{"compound": "interstitial H near the interface of Al2O3 on Al0.25Ga0.75N(0001)", "system": "1.4 Å into the amorphous Al2O3 from interface 1, the Ga face, (0001), of Al0.25Ga0.75N against Al2O3, bonded to 1 H at charge +1, bonded to 1 Al + 1 Ga at charge -1", "method": "TASK", "remark": "one site in one model; the defect moves or rebonds away from this site; its depth differs with its charge; the same calculation in HSE06 missed its lab check", "E(+1/-1) − EV, with EV of Al0.25Ga0.75N [eV]": 2.53}